Computed values

cubic LaAlO3 (Pm-3m), +2.25% shear strain between [110] and [001] by PBE → mean distance to the nearest neighbour 2.062 Å, shortest distance from O to its first shell of neighbours 1.909 Å, longest distance from O to its first shell of neighbours 1.909 Å
HfO₄Sn (Cmmm), under biaxial strain of +1.6% in the (010) plane, other dimensions fixed by PBEsol → mean distance to the nearest neighbour 2.091 Å, shortest distance from Sn to its first shell of neighbours 2.095 Å, longest distance from Sn to its first shell of neighbours 2.116 Å
Ba₂BiO₆Sc (Pmm2), at the lattice parameters of Ba₂ScTaO₆ by PBE → mean distance to the nearest neighbour 2.216 Å, mean distance from the Bi site to its 6 nearest neighbours 2.068 Å
ScYAl2N4 (P2/m), -4.5% biaxial strain in the (010) plane, other dimensions held by PBEsol → mean distance to the nearest neighbour 2.050 Å, shortest distance from N to its first shell of neighbours 1.971 Å, longest distance from N to its first shell of neighbours 2.239 Å
Zr3Ga2 (P4/mbm), +1.5% shear strain between [100] and [001] by r2SCAN → mean distance to the nearest neighbour 2.708 Å, shortest distance from Zr to its first shell of neighbours 2.771 Å, longest distance from Zr to its first shell of neighbours 3.706 Å
NbO₆Rb₂Ta (P4/mmm), at the lattice parameters of K₂TaNbO₆ by LDA → mean distance to the nearest neighbour 2.139 Å, mean distance from the Rb site to its 12 nearest neighbours 2.795 Å
Re2HfMoS4Se4, sheet by PBE → mean distance to the nearest neighbour 2.458 Å, height between the outermost atoms 3.492 Å, lattice constant a 3.290 Å, lattice constant b 11.38 Å, mean distance from the Re site to its 6 nearest neighbours 2.463 Å
Sn2SeTe (R-3m), on the lattice of Pb2SeTe by PBE → mean distance to the nearest neighbour 3.157 Å, mean distance from the Sn site to its 6 nearest neighbours 3.191 Å
La₃N₃O₄Si₂ (Immm), under biaxial strain of +2.25% in the (001) plane, other dimensions fixed by PBE → mean distance to the nearest neighbour 2.125 Å, shortest distance from Si to its first shell of neighbours 1.773 Å, longest distance from Si to its first shell of neighbours 1.920 Å
LaSc2RuO6 (R3), +6.75% shear strain between [0001] and [1-100] by PBEsol → mean distance to the nearest neighbour 2.054 Å, shortest distance from Ru to its first shell of neighbours 2.007 Å, longest distance from Ru to its first shell of neighbours 2.219 Å
ordered Sn₀.₂₅Si₀.₇₅C (Amm2), under uniaxial strain of +4.5% in the [001] direction, other dimensions fixed by PBE → mean distance to the nearest neighbour 1.952 Å, shortest distance from Si to its first shell of neighbours 1.877 Å, longest distance from Si to its first shell of neighbours 2.041 Å
HfZn2Al (P4/mmm), on the lattice of HfZn2Ga by PBEsol → mean distance to the nearest neighbour 2.783 Å, mean distance from the Al site to its 12 nearest neighbours 2.812 Å
Cd₄S₆Si (Cc), +5.4% shear, axes [010] and [100] by PBEsol → mean distance to the nearest neighbour 2.338 Å, shortest distance from S to its first shell of neighbours 2.111 Å, longest distance from S to its first shell of neighbours 2.545 Å
MgCoO2 (Pmc21), -2.25% biaxial strain in the (001) plane, other dimensions held by PBEsol → mean distance to the nearest neighbour 1.920 Å, shortest distance from O to its first shell of neighbours 1.916 Å, longest distance from O to its first shell of neighbours 1.953 Å
Co₂Fe₄NiPt (C2/m), under biaxial strain of +2% in the (001) plane, other dimensions fixed by PBE → mean distance to the nearest neighbour 2.563 Å, shortest distance from Co to its first shell of neighbours 2.568 Å, longest distance from Co to its first shell of neighbours 2.665 Å
Li₂O₃Ti (C2/c), at the lattice parameters of Li₂ZrO₃ by PBEsol → mean distance to the nearest neighbour 2.063 Å, mean distance from the Ti site to its 6 nearest neighbours 2.035 Å